First-principles data

Compound & Symmetry & Functional & Remark & Result \\
\hline
Hf2Zr3NbN6 & P-62m & SevenNet-l3i5 (machine-learned potential) & - & Voigt–Reuss–Hill shear modulus 133.4 GPa; aggregate Young's modulus Y (VRH) 344.0 GPa; C$_{11}$ 445.1 GPa; C$_{12}$ 183.4 GPa; C$_{13}$ 175.1 GPa; C$_{33}$ 498.4 GPa \\
tetragonal LiAg$_2$NbSe$_4$ & P$\bar{4}$2m & PET-OMat-S (machine-learned potential) & - & Voigt–Reuss–Hill shear modulus 8.60 GPa; aggregate Young's modulus Y (VRH) 21.64 GPa; C$_{11}$ 44.87 GPa; C$_{12}$ 5.63 GPa; C$_{13}$ 2.98 GPa; C$_{33}$ 26.06 GPa \\
orthorhombic In$_3$P$_2$As & Pmn2$_1$ & GGA-PBEsol & - & Voigt–Reuss–Hill shear modulus 30.38 GPa; aggregate Young's modulus Y (VRH) 78.50 GPa; ν$_H$ 0.292; empirically estimated Vickers hardness 4.587 GPa; longitudinal sound speed in the polycrystalline material 4.519 km s⁻¹; polycrystalline shear wave velocity 2.449 km s⁻¹ \\
tetragonal MoCuZn$_2$ & P4/mmm & PET-OMAD-S (machine-learned potential) & - & Voigt–Reuss–Hill shear modulus 42.46 GPa; aggregate Young's modulus Y (VRH) 116.9 GPa; C$_{11}$ 245.7 GPa; C$_{12}$ 108.9 GPa; C$_{13}$ 139.8 GPa; C$_{33}$ 168.4 GPa \\
NbMoRu & P4/nmm & SevenNet-l3i5 (machine-learned potential) & - & Voigt–Reuss–Hill shear modulus 41.39 GPa; aggregate Young's modulus Y (VRH) 116.8 GPa; C$_{11}$ 251.8 GPa; C$_{12}$ 211.4 GPa; C$_{13}$ 194.9 GPa; C$_{33}$ 277.2 GPa \\
Li2IrSb & F-43m & SevenNet-0 (machine-learned potential) & - & Voigt–Reuss–Hill shear modulus 20.87 GPa; aggregate Young's modulus Y (VRH) 58.43 GPa; C$_{11}$ 106.2 GPa; C$_{12}$ 93.17 GPa; C$_{44}$ 43.06 GPa; ν$_H$ 0.400 \\
monoclinic HfZr$_2$Ti$_3$Al$_6$ & C2/m & PET-OMat-S (machine-learned potential) & - & Voigt–Reuss–Hill shear modulus 58.43 GPa; aggregate Young's modulus Y (VRH) 147.7 GPa; maximum phonon frequency at Γ (simulation cell) 304.6 1/cm; ΔE$_{mix}$ vs. P4/mmm HfTiAl$_2$ and P4/mmm ZrTiAl$_2$ 0.766 meV/atom; ν$_H$ 0.264; longitudinal sound speed in the polycrystalline material 5.916 km s⁻¹ \\
tetragonal W$_2$RuNi & P4/mmm & PET-OMat-S (machine-learned potential) & - & Voigt–Reuss–Hill shear modulus 119.8 GPa; aggregate Young's modulus Y (VRH) 313.8 GPa; C$_{11}$ 353.9 GPa; C$_{12}$ 265.8 GPa; C$_{13}$ 203.4 GPa; C$_{33}$ 418.1 GPa \\
trigonal YGaSe$_3$ & P3m1 & MACE-MPA-0+D3(BJ) (machine-learned potential) & - & Voigt–Reuss–Hill shear modulus 15.05 GPa; aggregate Young's modulus Y (VRH) 38.72 GPa; C$_{11}$ 66.57 GPa; C$_{12}$ 25.05 GPa; C$_{13}$ 18.12 GPa; C$_{33}$ 33.98 GPa \\
monoclinic Ni$_2$CuAg$_5$ & P2/m & EAM (force field) & - & Voigt–Reuss–Hill shear modulus 38.08 GPa; aggregate Young's modulus Y (VRH) 103.1 GPa; maximum phonon frequency at Γ (simulation cell) 221.8 1/cm; ΔE$_{mix}$ vs. R$\bar{3}$m NiCu$_3$ and R$\bar{3}$m NiAg$_3$ 30.60 meV/atom; ν$_H$ 0.354; longitudinal sound speed in the polycrystalline material 4.156 km s⁻¹ \\
monoclinic Cu$_2$InGaSeS$_3$ & Cm & PET-OMat-S (machine-learned potential) & - & Voigt–Reuss–Hill shear modulus 28.24 GPa; aggregate Young's modulus Y (VRH) 74.21 GPa; maximum phonon frequency at Γ (simulation cell) 324.8 1/cm; ΔE$_{mix}$ vs. I$\bar{4}$2m Cu$_2$InGaS$_4$ and I$\bar{4}$2m Cu$_2$InGaSe$_4$ 3.791 meV/atom; ν$_H$ 0.314; longitudinal sound speed in the polycrystalline material 4.671 km s⁻¹ \\
trigonal RbCsCd$_2$As$_2$ & P$\bar{3}$m1 & SevenNet-l3i5 (machine-learned potential) & - & Voigt–Reuss–Hill shear modulus 11.63 GPa; aggregate Young's modulus Y (VRH) 29.17 GPa; C$_{11}$ 64.32 GPa; C$_{12}$ 27.02 GPa; C$_{13}$ 7.03 GPa; C$_{33}$ 16.06 GPa \\
monoclinic Rb$_4$HClBr$_2$ & P2/m & SevenNet-0 (machine-learned potential) & - & Voigt–Reuss–Hill shear modulus 6.25 GPa; aggregate Young's modulus Y (VRH) 16.02 GPa; ν$_H$ 0.281; longitudinal sound speed in the polycrystalline material 2.687 km s⁻¹; polycrystalline shear wave velocity 1.482 km s⁻¹; Debye temperature from elastic constants 144.7 K \\
trigonal Ga$_3$SbTe$_2$ & P$\bar{3}$m1 & PET-OMat-S (machine-learned potential) & - & Voigt–Reuss–Hill shear modulus 14.60 GPa; aggregate Young's modulus Y (VRH) 39.87 GPa; C$_{11}$ 65.59 GPa; C$_{12}$ 38.06 GPa; C$_{13}$ 42.18 GPa; C$_{33}$ 68.42 GPa \\
Sn6GeSi3 & R3m & PET-OMAD-S (machine-learned potential) & - & Voigt–Reuss–Hill shear modulus 18.95 GPa; aggregate Young's modulus Y (VRH) 50.54 GPa; C$_{11}$ 79.10 GPa; C$_{12}$ 34.94 GPa; C$_{13}$ 33.02 GPa; C$_{33}$ 96.11 GPa \\
SrPdH4 & Immm & PET-OMAD-S (machine-learned potential) & - & Voigt–Reuss–Hill shear modulus 18.36 GPa; aggregate Young's modulus Y (VRH) 47.73 GPa; ν$_H$ 0.300; longitudinal sound speed in the polycrystalline material 3.714 km s⁻¹; polycrystalline shear wave velocity 1.987 km s⁻¹; Debye temperature from elastic constants 290.3 K \\
trigonal Sn$_3$S$_4$Se$_2$ & P3m1 & MACE-MPA-0+D3(BJ) (machine-learned potential) & - & Voigt–Reuss–Hill shear modulus 21.14 GPa; aggregate Young's modulus Y (VRH) 52.82 GPa; C$_{11}$ 118.0 GPa; C$_{12}$ 40.09 GPa; C$_{13}$ 8.27 GPa; C$_{33}$ 34.81 GPa \\
hexagonal MgCoMn$_3$O$_8$ & P6$_3$mc & r²SCAN & not the ground state & Voigt–Reuss–Hill shear modulus 76.90 GPa; aggregate Young's modulus Y (VRH) 200.1 GPa; C$_{11}$ 345.7 GPa; C$_{12}$ 131.4 GPa; C$_{13}$ 101.4 GPa; C$_{33}$ 208.2 GPa \\
monoclinic K$_2$SrCd$_2$S$_4$ & C2/m & GGA-PBEsol & - & Voigt–Reuss–Hill shear modulus 12.33 GPa; aggregate Young's modulus Y (VRH) 31.89 GPa; ν$_H$ 0.293; longitudinal sound speed in the polycrystalline material 3.429 km s⁻¹; polycrystalline shear wave velocity 1.855 km s⁻¹ \\
orthorhombic Rh$_6$As$_3$P & Fmm2 & PET-MAD-S 1.6 (machine-learned potential) & - & Voigt–Reuss–Hill shear modulus 36.66 GPa; aggregate Young's modulus Y (VRH) 103.3 GPa; maximum phonon frequency at Γ (simulation cell) 407.2 1/cm; ν$_H$ 0.409; longitudinal sound speed in the polycrystalline material 4.968 km s⁻¹; polycrystalline shear wave velocity 1.953 km s⁻¹ \\
orthorhombic Cs$_4$H$_3$Br & Pmmm & GGA-PBEsol & - & Voigt–Reuss–Hill shear modulus 6.46 GPa; aggregate Young's modulus Y (VRH) 16.14 GPa; ν$_H$ 0.250; longitudinal sound speed in the polycrystalline material 2.346 km s⁻¹; polycrystalline shear wave velocity 1.355 km s⁻¹; Debye temperature from elastic constants 135.3 K \\
SrAg2S2 & I4/mmm & PET-OMAD-S+D3(BJ) (machine-learned potential) & - & Voigt–Reuss–Hill shear modulus 28.06 GPa; aggregate Young's modulus Y (VRH) 74.93 GPa; C$_{11}$ 115.8 GPa; C$_{12}$ 67.62 GPa; C$_{13}$ 49.70 GPa; C$_{33}$ 117.9 GPa \\
monoclinic Mg$_3$Zn$_3$S$_2$Te$_3$Se & Cm & PET-MAD-S 1.6 (machine-learned potential) & - & Voigt–Reuss–Hill shear modulus 20.76 GPa; aggregate Young's modulus Y (VRH) 54.53 GPa; maximum phonon frequency at Γ (simulation cell) 331.0 1/cm; ΔE$_{mix}$ vs. Cm Mg$_3$Zn$_3$S$_2$Te$_4$ and Cm Mg$_3$Zn$_3$S$_2$Se$_4$ 16.54 meV/atom; ν$_H$ 0.313; longitudinal sound speed in the polycrystalline material 4.277 km s⁻¹ \\
trigonal ScAgS$_2$ & P3m1 & PET-MAD-S 1.6 (machine-learned potential) & - & Voigt–Reuss–Hill shear modulus 17.76 GPa; aggregate Young's modulus Y (VRH) 49.17 GPa; C$_{11}$ 109.2 GPa; C$_{12}$ 45.35 GPa; C$_{13}$ 51.97 GPa; C$_{33}$ 120.3 GPa \\
tetragonal Sc$_2$RuZn$_2$ & I4/mmm & PET-OMat-S (machine-learned potential) & - & Voigt–Reuss–Hill shear modulus 40.33 GPa; aggregate Young's modulus Y (VRH) 106.2 GPa; C$_{11}$ 164.7 GPa; C$_{12}$ 60.81 GPa; C$_{13}$ 82.76 GPa; C$_{33}$ 102.6 GPa \\
tetragonal SrYZn & P4/nmm & MACE-MPA-0 (machine-learned potential) & - & Voigt–Reuss–Hill shear modulus 13.00 GPa; aggregate Young's modulus Y (VRH) 33.65 GPa; C$_{11}$ 40.76 GPa; C$_{12}$ 18.54 GPa; C$_{13}$ 22.82 GPa; C$_{33}$ 35.27 GPa \\
tetragonal RbNaCdTe$_2$ & I$\bar{4}$m2 & PET-MAD-S 1.6+D3(BJ) (machine-learned potential) & - & Voigt–Reuss–Hill shear modulus 9.79 GPa; aggregate Young's modulus Y (VRH) 25.25 GPa; C$_{11}$ 43.45 GPa; C$_{12}$ 9.47 GPa; C$_{13}$ 10.15 GPa; C$_{33}$ 34.23 GPa \\
monoclinic VNO & P2$_1$/c & PET-MAD-S 1.6 (machine-learned potential) & - & Voigt–Reuss–Hill shear modulus 96.19 GPa; aggregate Young's modulus Y (VRH) 252.6 GPa; ν$_H$ 0.313; longitudinal sound speed in the polycrystalline material 8.437 km s⁻¹; polycrystalline shear wave velocity 4.400 km s⁻¹; Debye temperature from elastic constants 704.2 K \\
monoclinic Cs$_2$TiCl$_4$Br$_2$ & C2/m & PET-OMAD-S (machine-learned potential) & - & Voigt–Reuss–Hill shear modulus 5.43 GPa; aggregate Young's modulus Y (VRH) 14.06 GPa; ν$_H$ 0.294; longitudinal sound speed in the polycrystalline material 2.231 km s⁻¹; polycrystalline shear wave velocity 1.206 km s⁻¹; Debye temperature from elastic constants 128.4 K \\
trigonal Mn$_2$FeNi$_9$ & P$\bar{3}$m1 & MACE-MPA-0 (machine-learned potential) & - & Voigt–Reuss–Hill shear modulus 100.6 GPa; aggregate Young's modulus Y (VRH) 258.7 GPa; C$_{11}$ 355.8 GPa; C$_{12}$ 135.3 GPa; C$_{13}$ 113.5 GPa; C$_{33}$ 375.4 GPa \\
triclinic Mg$_2$Zn$_3$CdSe$_4$Te$_2$ & P1 & r²SCAN & - & Voigt–Reuss–Hill shear modulus 20.70 GPa; aggregate Young's modulus Y (VRH) 54.79 GPa; maximum phonon frequency at Γ (simulation cell) 289.4 1/cm; ΔE$_{mix}$ vs. Cm MgZn$_2$Se$_2$Te and Cm MgCd$_2$Se$_2$Te 0.365 meV/atom; ν$_H$ 0.324; longitudinal sound speed in the polycrystalline material 4.077 km s⁻¹ \\
cubic LiVOsSn & F$\bar{4}$3m & PET-MAD-S 1.6 (machine-learned potential) & - & Voigt–Reuss–Hill shear modulus 30.96 GPa; aggregate Young's modulus Y (VRH) 87.34 GPa; C$_{11}$ 201.6 GPa; C$_{12}$ 142.8 GPa; C$_{44}$ 32.06 GPa; ν$_H$ 0.410 \\